Calculated properties

Task: estimate the r2SCAN+rVV10 result for a surface S atom (bonded to H and 3 Zn; donating an H bond to Br; 0.2 Å below the adsorbate-free surface's top heavy atom) beside reacted HBr (split into Br (on Zn) and H (on S)) on bare zinc-blende ZnS(110) (coverage 0.82 per nm²) (remark: other products may be lower).
Answer: bonded S–H distance 1.45 Å, length of the shortest sulfur–zinc bond 2.31 Å, d$_{max}$(S–Zn) 2.41 Å and H···Br distance as donor D in D–H···Br 2.00 Å

Task: estimate the r2SCAN+rVV10 result for an S atom (bonded to H and C, and to Al of the surface; accepting an H bond from O, donating an H bond to O) of intact adsorbed EtSH on hydroxylated α-Al$_2$O$_3$(1-102) substrate with 4.1 × 10¹⁴ terminal and 4.1 × 10¹⁴ bridging OH groups per cm² (coverage 0.82 per nm²) (remark: at best metastable, as a reacted form is lower).
Answer: bonded S–H distance 1.46 Å, bonded S–C distance 1.83 Å, S–Al bond length to the surface 2.44 Å, acceptor···H separation in the H bond accepted from O–H 2.40 Å, H···O distance as donor D in D–H···O 1.43 Å and height along the surface normal, measured from the adsorbate-free slab's topmost heavy atom 0.7 Å